DFT results

[PBEsol+D3] Ag2GaBTe4 in I-4: reciprocal of the direction-averaged inverse hole effective mass = 0.211 m0
[DFT-PBEsol] YAgSe2 in P2/m, No. 10: static relative permittivity = 16
[DFT (r2SCAN)] SrMgMnPt2 in I-4m2, No. 119 (remark: not the ground state): wavenumber of the lowest-lying optical phonon at the Brillouin zone centre (negative if imaginary) = 88.00 cm⁻¹
[DFT (r2SCAN)] LaSbS2F2 in Pmn21, +2.25% biaxial strain in the (001) plane, other dimensions held (remark: doubtful: two programs disagree under PBEsol): shortest bond length from La to its first coordination sphere = 2.362 angstrom
[r2SCAN+D3(BJ)] Y2S2BrI in Pmm2, No. 25: wavenumber of the lowest-lying optical phonon at the Brillouin zone centre (negative if imaginary) = 43.86 cm⁻¹
[MACE-MPA-0 (machine-learned potential)] Ti6GaN in R-3, No. 148: ΔE_f = -0.6 eV atom⁻¹
[DFT (LDA)] Ni2AuIn in P4/mmm (remark: doubtful): density of states N(E) averaged over approximately E_F ± 0.2 eV = 0.337 states/eV per atom, Fermi velocity averaged over the Fermi surface = 3.441 10⁵ m/s
[DFT-PBEsol] InAl3NAs3 in P3m1, No. 156: ΔE_f = -0.2 eV atom⁻¹